Computed values

- gaseous GeBr4, name: germanium tetrabromide: G0W0@ωB97X-D3(BJ)//ωB97X-D3(BJ) negative of the energy of occupied level 1 relative to vacuum, counted from the highest, degenerate levels grouped 11.0 eV, negative of the energy of occupied level 2 relative to vacuum, counted from the highest, degenerate levels grouped 11.5 eV, negative of the energy of occupied level 3 relative to vacuum, counted from the highest, degenerate levels grouped 11.9 eV, negative of the energy of occupied level 4 relative to vacuum, counted from the highest, degenerate levels grouped 13.7 eV, negative of the energy of occupied level 5 relative to vacuum, counted from the highest, degenerate levels grouped 17.9 eV
- bare InAs(110), reaction As(CH3)3(g) → As(CH3)2* + CH3* (dissociative adsorption; As(CH3)2 goes to the As atom and CH3 to the In atom) at two bonded surface atoms (bare In and bare As), in-plane supercell area 1.57 nm²: transition-state theory on r2SCAN+rVV10 (remark: this method missed its lab check on barriers; a lower path may exist) log10 of the reaction rate per free site in s⁻¹ from the gas at 1 Torr and 400 °C -8.8, log10 of the reaction rate per free site in s⁻¹ from the gas at 1 Torr and 550 °C -6.8, log10 of the reaction rate per free site in s⁻¹ from the gas at 1 Torr and 700 °C -5.3, common logarithm of the rate constant in s⁻¹ for the adsorbed reactant to cross the barrier at 400 °C -4.5, common logarithm of the rate constant in s⁻¹ for the adsorbed reactant to cross the barrier at 550 °C -1.2, common logarithm of the rate constant in s⁻¹ for the adsorbed reactant to cross the barrier at 700 °C 1.1
- otherwise clean AlN(10-10), reaction In(CH3)2* → InCH3* + CH3* (decomposition of an adsorbed fragment; the group's CH3 moves to a surface Al atom that is three or more bonds from its site, and its In atom bonds to a surface N atom that is two bonds from its site) at two bonded surface atoms (Al-H and N-In(CH3)2), A_cell = 1.23 nm²: r2SCAN+rVV10 (remark: the saddle may be that of another motion; charges from the smooth valence density) transition-state Bader charge of the reacting nitrogen atom -2.31 e, transition-state Bader charge of the reacting aluminum atom 2.34 e, transition-state Bader charge of the reacting indium atom 1.31 e, transition-state Bader charge of the reacting carbon atom -0.40 e
- fcc Cu bicrystal with substitutional Al at its Σ5 (310)[001] symmetric tilt boundary, GB area per Al atom 0.20 nm², pulled perpendicular to the GB at 0 K with Poisson contraction suppressed, GBs spaced 12 Å apart in a 40-site bicrystal of minimum transverse size 3.6 Å: RPBE (remark: not checked against measurements; the boundary with Al rearranged before its highest stress; too small to tell from the scatter between runs) relative difference in ideal tensile strength (segregated minus clean boundary) 2.3 %